Relaxed structures from a DFT study of HNMe2 adsorbed on α-quartz SiO2(10-10) with 7.6 vicinal silanols per nm²

They can include metastable forms and reference structures, such as a clean host or a free molecule. Learned potentials proposed many of the starting structures, and made any amorphous part.

A slab (C2H27NO70Si30), relaxed in r2SCAN+rVV10 with the first 50 atoms held:
130
Lattice="11.1211 0 0 0.9374 11.7659 0 0 0 30" pbc="T T F"
O 2.27 1.44 5
O 9.13 3.794 5
O 4.869 6.147 5
O 11.729 8.5 5
O 7.468 10.853 5
H 1.326 1.627 5.058
H 8.186 3.98 5.058
H 3.925 6.333 5.058
H 10.785 8.686 5.058
H 6.524 11.04 5.058
H 9.507 0.821 5.15
H 5.245 3.174 5.15
H 0.985 5.527 5.15
H 7.845 7.88 5.15
H 3.584 10.234 5.15
O 10.154 1.363 5.607
O 5.894 3.716 5.607
O 1.633 6.069 5.607
O 8.493 8.422 5.607
O 4.232 10.776 5.607
Si 2.844 0.477 6.166
Si 9.704 2.83 6.166
Si 5.443 5.183 6.166
Si 1.182 7.536 6.166
Si 8.042 9.889 6.166
O 4.239 1.069 6.729
O 11.099 3.422 6.729
O 6.838 5.776 6.729
O 2.577 8.129 6.729
O 9.437 10.482 6.729
O 1.736 0.404 7.335
O 8.596 2.757 7.335
O 4.335 5.111 7.335
O 11.195 7.464 7.335
O 6.935 9.817 7.335
O 6.589 1.14 7.897
O 2.328 3.493 7.897
O 9.188 5.846 7.897
O 4.928 8.199 7.897
O 11.788 10.553 7.897
Si 5.005 1.33 8.123
Si 0.744 3.684 8.123
Si 7.604 6.037 8.123
Si 3.343 8.39 8.123
Si 10.203 10.743 8.123
Si 8.002 1.723 8.425
Si 3.741 4.076 8.425
Si 10.601 6.429 8.425
Si 6.34 8.782 8.425
Si 2.079 11.135 8.425
O 9.007 0.483 8.652
O 4.745 2.837 8.65
O 0.482 5.188 8.653
O 7.343 7.541 8.652
O 3.081 9.895 8.651
O 4.451 0.286 9.229
O 11.322 2.634 9.218
O 7.053 4.991 9.224
O 2.791 7.342 9.218
O 9.622 9.687 9.197
O 0.952 0.154 9.82
O 7.814 2.51 9.818
O 3.544 4.864 9.817
O 10.392 7.211 9.816
O 6.125 9.565 9.817
Si 0.665 1.637 10.393
Si 7.479 3.978 10.402
Si 3.198 6.332 10.403
Si 10.029 8.681 10.385
Si 5.817 11.038 10.415
O 2.021 2.207 11.078
O 8.803 4.55 11.14
O 11.341 9.274 11.116
O 7.165 11.605 11.104
O 4.51 6.893 11.167
O 6.23 3.846 11.417
O 1.921 6.208 11.384
O 8.77 8.543 11.382
O 10.582 1.566 11.457
O 4.594 10.924 11.463
O 2.609 9.313 12.231
O 9.54 11.751 12.216
O 4.312 2.292 12.423
O 11.143 4.653 12.419
O 6.858 7.005 12.407
Si 7.013 0.163 12.479
Si 2.726 2.56 12.487
Si 9.554 4.905 12.525
Si 5.27 7.243 12.549
Si 1.042 9.597 12.462
Si 10.031 0.607 12.639
Si 5.779 2.936 12.677
Si 1.481 5.322 12.665
Si 8.315 7.675 12.674
Si 4.026 10.001 12.672
O 6.811 1.721 12.896
O 2.531 4.114 12.861
O 9.352 6.457 12.9
O 11.992 11.148 12.873
O 5.041 8.78 12.958
O 2.11 1.63 13.686
O 8.989 3.947 13.729
O 4.745 6.251 13.744
O 11.633 8.64 13.684
O 7.438 10.983 13.672
H 1.174 1.726 13.92
H 10.697 8.693 13.934
H 8.047 9.501 13.917
O 10.068 1.452 14.022
H 9.657 2.341 13.998
O 5.921 3.823 14.03
H 8.047 4.011 13.955
H 5.484 4.703 14.024
O 1.638 6.209 14.008
H 3.808 6.296 13.995
H 1.22 7.096 13.999
O 8.451 8.593 13.991
O 3.882 10.844 14.033
H 3.548 11.758 13.954
H 7.21 11.418 14.642
H 4.785 1.729 15.41
H 7.242 1.889 15.593
H 3.994 0.229 15.922
N 6.087 0.194 15.975
H 8.168 0.475 16.112
C 4.816 0.91 16.129
C 7.25 1.039 16.275
H 7.028 11.154 16.591
H 4.707 1.333 17.134
H 7.229 1.416 17.303

A slab (C2H27NO70Si30), relaxed in r2SCAN+rVV10 with the first 50 atoms held:
130
Lattice="11.1211 0 0 0.9374 11.7659 0 0 0 30" pbc="T T F"
O 2.27 1.44 5
O 9.13 3.794 5
O 4.869 6.147 5
O 11.729 8.5 5
O 7.468 10.853 5
H 1.326 1.627 5.058
H 8.186 3.98 5.058
H 3.925 6.333 5.058
H 10.785 8.686 5.058
H 6.524 11.04 5.058
H 9.507 0.821 5.15
H 5.245 3.174 5.15
H 0.985 5.527 5.15
H 7.845 7.88 5.15
H 3.584 10.234 5.15
O 10.154 1.363 5.607
O 5.894 3.716 5.607
O 1.633 6.069 5.607
O 8.493 8.422 5.607
O 4.232 10.776 5.607
Si 2.844 0.477 6.166
Si 9.704 2.83 6.166
Si 5.443 5.183 6.166
Si 1.182 7.536 6.166
Si 8.042 9.889 6.166
O 4.239 1.069 6.729
O 11.099 3.422 6.729
O 6.838 5.776 6.729
O 2.577 8.129 6.729
O 9.437 10.482 6.729
O 1.736 0.404 7.335
O 8.596 2.757 7.335
O 4.335 5.111 7.335
O 11.195 7.464 7.335
O 6.935 9.817 7.335
O 6.589 1.14 7.897
O 2.328 3.493 7.897
O 9.188 5.846 7.897
O 4.928 8.199 7.897
O 11.788 10.553 7.897
Si 5.005 1.33 8.123
Si 0.744 3.684 8.123
Si 7.604 6.037 8.123
Si 3.343 8.39 8.123
Si 10.203 10.743 8.123
Si 8.002 1.723 8.425
Si 3.741 4.076 8.425
Si 10.601 6.429 8.425
Si 6.34 8.782 8.425
Si 2.079 11.135 8.425
O 9.009 0.483 8.651
O 4.745 2.837 8.651
O 0.482 5.188 8.654
O 7.342 7.541 8.652
O 3.08 9.894 8.652
O 4.445 0.283 9.224
O 11.324 2.631 9.214
O 7.05 4.993 9.228
O 2.799 7.345 9.224
O 9.61 9.684 9.187
O 0.956 0.154 9.822
O 7.816 2.511 9.815
O 3.555 4.869 9.818
O 10.389 7.211 9.815
O 6.129 9.567 9.818
Si 0.681 1.641 10.389
Si 7.472 3.973 10.404
Si 3.203 6.333 10.409
Si 10.007 8.677 10.378
Si 5.827 11.044 10.412
O 2.047 2.215 11.056
O 8.793 4.548 11.145
O 11.312 9.282 11.111
O 7.156 11.634 11.103
O 4.503 6.902 11.195
O 6.226 3.825 11.422
O 1.918 6.203 11.379
O 8.748 8.529 11.37
O 10.618 1.587 11.47
O 4.59 10.913 11.454
O 8.618 0.022 12.166
O 2.577 9.306 12.205
O 11.134 4.655 12.417
Si 7.027 0.133 12.493
O 4.306 2.285 12.454
Si 2.724 2.566 12.478
Si 9.543 4.902 12.528
O 6.845 7.042 12.462
Si 1.01 9.599 12.455
Si 10.036 0.62 12.631
Si 5.255 7.253 12.582
Si 3.986 9.994 12.638
Si 5.787 2.915 12.691
Si 1.47 5.324 12.661
Si 8.321 7.691 12.693
O 6.8 1.694 12.921
O 2.521 4.115 12.864
O 9.339 6.452 12.902
O 11.991 11.151 12.866
O 4.994 8.79 13.005
O 2.075 1.63 13.663
O 8.989 3.941 13.733
O 11.607 8.645 13.68
O 7.531 10.916 13.655
O 4.729 6.259 13.774
H 2.502 0.008 13.887
H 1.136 1.745 13.887
H 10.666 8.694 13.925
H 8.137 9.568 13.882
O 10.085 1.454 14.021
H 9.659 2.336 14.009
O 5.924 3.819 14.035
H 8.047 3.989 13.963
H 5.486 4.696 14.021
O 1.631 6.216 14.002
H 3.784 6.281 13.997
H 1.204 7.099 13.99
O 8.513 8.62 13.99
O 3.807 10.868 13.994
H 6.711 11.166 14.704
H 4.494 1.463 15.176
H 5.128 10.94 15.304
N 6.044 11.277 15.626
C 5.002 0.936 15.981
H 6.002 1.35 16.098
H 6.676 9.406 16.312
C 6.601 10.425 16.686
H 4.439 1.061 16.907
H 7.6 10.783 16.933
H 5.972 10.454 17.576
